{"compound": "zinc-blende GaAs", "space_group": "F-43m", "system": "As on Ga's site, charge +1, spin 1/2, about Td symmetry, nucleus: As with 4 As at 2.53 to 2.54 Å, part of the defect, 2.53 Å from the atom with the most spin", "method": "HSE06", "remark": "the isotropic part lacks core polarization; in a test radical the isotropic part was over 25% off the all-electron value", "⁷⁵As principal hyperfine coupling constant of smallest magnitude [MHz]": 2904, "arsenic-75 hyperfine tensor eigenvalue with the middle absolute value [MHz]": 2904, "⁷⁵As A-tensor principal value A_3 (ordered by increasing magnitude) [MHz]": 2904}